{"compound": "reaction Ir(acac)3* → Ir(acac)2* + acac* on Ir(211) precovered with 5.5 NH per nm²", "system": "1.82 nm² cell, acac: acetylacetonate", "method": "rev-vdW-DF2", "remark": "this method missed its lab check on clean surfaces' barriers; the layer rearranges into a higher form than its reference, and a lower one may exist; the search may have missed a lower arrangement of the layer; DFT didn't follow the whole path", "forward activation barrier from the adsorbed reactant [eV]": 1.97, "E_TS relative to the gas-phase reactant [eV]": 0.67}
{"compound": "the reaction N2O* → NO* + N* on Rh(111) precovered with 1.9 (Cp) per nm²", "system": "1.57 nm² cell", "method": "r2SCAN+rVV10//rev-vdW-DF2", "remark": "the same calculation in rev-vdW-DF2 missed its lab check on clean surfaces' barriers; the slab's lower magnetic state isn't used", "forward activation barrier from the adsorbed reactant [eV]": 0.42, "reverse barrier height, E_b,rev, from products at infinite separation on the surface [eV]": 2.39, "E_TS relative to the gas-phase reactant [eV]": -0.52}
{"compound": "the reaction Ru(C2H5)Cp(CO)2* → RuCp(CO)2* + C2H5* on Ru(10-15) precovered with 11.8 H per nm²", "system": "1.69 nm² cell", "method": "r2SCAN+rVV10//rev-vdW-DF2", "remark": "the same calculation in rev-vdW-DF2 missed its lab check on clean surfaces' barriers", "forward activation barrier from the adsorbed reactant [eV]": 0.49, "E_TS relative to the gas-phase reactant [eV]": -2.10}
{"compound": "Mo(acac)3* → Mo(CH3C(O)CC(CH3)O)(acac)2* + H* on C2H5-modified Mo(110) (C2H5 coverage 3.4 nm⁻²)", "system": "1.75 nm² cell, acac: acetylacetonate", "method": "RPBE//rev-vdW-DF2", "remark": "the reactant is unbound in this method, so this means little", "forward activation barrier from the adsorbed reactant [eV]": 0.16}